Crystal; Symmetry; System; Functional; Remark; Result
OH-functionalized amorphous SiO2 (4.1 groups/nm²); -; "reaction O-H* + O-Al(OH)2* → (O)2Al(OH)* + H2O (condensation; following O-H* + AlMe3 → O-AlMe2* + CH4 and then O-AlMe2* + H2O → O-AlMe(OH)* + CH4 and then O-AlMe(OH)* + H2O → O-Al(OH)2* + CH4; the grafted Al is bonded to one O and one OH of the surface), A_cell = 1.45 nm²"; HSE06-D3(BJ)//r2SCAN+rVV10 with a CCSD(T) cluster correction; "not checked against measurements; one patch of a glass that a learned potential made"; "reaction energy (to the separated products) 1.52 eV; reaction energy (to the adsorbed products, before desorption) 0.03 eV; desorption energy of the gaseous product 1.49 eV"
Ge4Se3S; P-1; interstitial W, an ordered alloy; HSE06; "a lower state may be missing; a charge may not be stable; unreliable, as a larger cell changes the relaxation energy greatly; this method missed its lab check on levels"; "relaxation energy (electron capture at charge +1) 0.24 eV; mean phonon energy (electron capture at charge +1) 30 meV"
In diffusion along the (10-12)[1-210] symmetric tilt grain boundary in hcp Ru; -; -; r²SCAN; this method missed its lab check; "migration barrier of the pair of substitutional In and a vacancy on Ru sites (along [1-210]) 2.68 eV; migration barrier of the pair of substitutional In and a vacancy on Ru sites (along [10-1-1]) 3.33 eV"
gaseous Ti(NEt2)4; -; name: tetrakis(diethylamido)titanium; G0W0@ωB97X-D3(BJ)//ωB97X-D3(BJ); not checked against measurements; "binding energy of occupied level 7 (counted from the highest, with levels of like energy grouped) 12.1 eV; binding energy of occupied level 8 (counted from the highest, with levels of like energy grouped) 12.4 eV; binding energy of occupied level 9 (counted from the highest, with levels of like energy grouped) 12.8 eV; binding energy of occupied level 10 (counted from the highest, with levels of like energy grouped) 13.1 eV; binding energy of occupied level 11 (counted from the highest, with levels of like energy grouped) 13.3 eV; binding energy of occupied level 12 (counted from the highest, with levels of like energy grouped) 13.8 eV"
short-circuited Mo(110)/Hf0.5Zr0.5O2(001)/Mo(110) capacitor with a polar Pca2_1 film; -; 8 cation planes thick, ordered alloy, bcc Mo strained to fit the film, single domain, polarization counted from cubic fluorite, with Sn in place of all the outermost cations at its top interface, at the top electrode; r2SCAN+rVV10; "this method missed its lab check; an interface reacted; includes any change in the interface's bonding"; "change in the electron barrier on polarization switching (pointing away from the electrode minus toward it) 0.70 eV; effective screening length 0.063 Å"
single Sn adatom on TiN(111) with 1 ML of O occupying the sites of the next N layer; -; -; transition-state theory on r2SCAN+rVV10; "this method missed its lab check on barriers; an idealized termination"; "rate per path of hopping in the easiest direction (25 °C) 5.7e+06 s⁻¹; rate per path of hopping in the easiest direction (100 °C) 7.8e+07 s⁻¹; rate per path of hopping in the easiest direction (250 °C) 1.6e+09 s⁻¹; rate per path of hopping in the easiest direction (400 °C) 8.1e+09 s⁻¹"
SiH3CH3 on Ni-terminated δ-Ni2Si(100) (b < a < c setting) with 2.9 CH2CHCH2 nm⁻² preadsorbed; -; slab cell with a surface area of 1.05 nm²; r2SCAN+rVV10//rev-vdW-DF2; "the same calculation in rev-vdW-DF2 missed its lab check on clean surfaces; the layer rearranges into a higher form than its reference, and a lower one may exist"; adsorption energy (negative if bound) -1.51 eV
AuAl2; Fm-3m; He interstitial (He_i), preferred site, He with 8 Al and 6 Au as neighbors, referenced to gas-phase He; r²SCAN; not checked against measurements; "solution energy (without zero-point energy) 1.08 eV; solution energy (with zero-point energy) 1.18 eV"